r2SCAN ΔSCF on r2SCAN+rVV10 geometries gives a surface Si atom (bonded to 3 Si, and to N of the adsorbate; 0.4 Å below the adsorbate-free surface's top heavy atom; one of 2 alike) beside intact adsorbed ZrCp(NMe2)3 on bare Si(100), with buckled dimers (p(2×2)) (coverage 0.85 per nm²) (remark: its lab check passed, but had no case like this; partly dissociated, with a bond stretched by over 18%) a Si 2p3/2 binding energy (referenced to the vacuum level of the adsorbate-free surface, calibrated to one measured line) of 104.71 eV, an EB(Si 2p3/2) − EB(substrate Si 2p3/2) of 0.47 eV, an initial-state component of the Si 2p3/2 binding energy shift with respect to the substrate line of 0.32 eV and a Si 2p3/2 final-state shift vs. the substrate line of 0.15 eV.
PBEsol ΔSCF on r2SCAN+rVV10 geometries predicts that a surface Si atom (bonded to 3 O, and to Si of the adsorbate; 1.4 Å below the adsorbate-free surface's top heavy atom) beside reacted SiCl2 (turned into Cl2HOSi (with OH from the slab, on Si)) on α-cristobalite SiO2(101) with 4.9 single silanols per nm² (coverage 0.61 per nm²) (remark: its lab check passed, but had no case like this; other products may be lower) has a Si 2p3/2 binding energy (referenced to the vacuum level of the adsorbate-free surface, calibrated to one measured line) of 107.74 eV and an EB(Si 2p3/2) − EB(substrate Si 2p3/2) of -0.67 eV.